{"compound": "Al3Hf4", "space_group": "P6/mmm, No. 191", "method": "TM", "E_f [eV/atom]": -0.41}
{"compound": "Ag4ScZr3", "space_group": "I4mm, No. 107", "method": "HSE", "E_f [eV/atom]": -0.15}
{"compound": "Lu4C3", "space_group": "I-43d", "method": "SCAN", "remark": "doubtful: it includes the strain energy of another functional's geometry", "E_f [eV/atom]": -0.52}
{"compound": "OsNaCsO4", "space_group": "I-4, No. 82", "method": "r2SCAN+D3(BJ)-ATM", "remark": "doubtful: it includes the strain energy of another functional's geometry", "E_f [eV/atom]": -1.46}
{"compound": "Ni3Mo", "space_group": "Pm-3n, No. 223", "method": "r2SCAN+rVV10", "E_f [eV/atom]": 0.00}
{"compound": "Ti2Ta4C3", "space_group": "P3m1, No. 156", "method": "PET-OMAD-S (machine-learned potential)", "E_f [eV/atom]": -0.69}
{"compound": "RbBaSrTlI6", "space_group": "R3", "method": "GGA-PBEsol", "E_f [eV/atom]": -1.63}
{"compound": "ThCs2BrCl4I", "space_group": "I4mm, No. 107", "method": "MACE-MPA-0 (machine-learned potential)", "E_f [eV/atom]": -2.14}
{"compound": "MoCrCa2O8", "space_group": "I-4m2, No. 119", "method": "DFT-LDA", "E_f [eV/atom]": -2.75}
{"compound": "kesterite ZnAg2GeS4", "method": "vdW-DF2", "E_f [eV/atom]": -0.54, "expt.": "ZnAg2GeS4 (phase not stated): formation enthalpy = -448.9 kJ/mol (298.15 K, from equilibrium with GeS, Ge and ZnS, extrapolated from about 500 K, EMF of galvanic cells)"}
{"compound": "Ga3Ni2Co", "space_group": "P4/mmm, No. 123", "method": "DFT-LDA", "E_f [eV/atom]": -0.37}
{"compound": "Zn4HfTi3", "space_group": "P4/mmm, No. 123", "method": "HSE", "E_f [eV/atom]": -0.17}
{"compound": "CaZnSi", "space_group": "I41md", "method": "r²SCAN", "E_f [eV/atom]": -0.46}
{"compound": "GaAlBaSe4", "space_group": "Ama2, No. 40", "method": "GGA-PBEsol", "E_f [eV/atom]": -1.19}
{"compound": "Mg6SSe2Te3", "space_group": "Pm", "method": "BEEF-vdW", "remark": "doubtful: it includes the strain energy of another functional's geometry", "E_f [eV/atom]": -1.10}
{"compound": "VNbCaO6", "space_group": "Cm, No. 8", "method": "HSE", "E_f [eV/atom]": -2.85}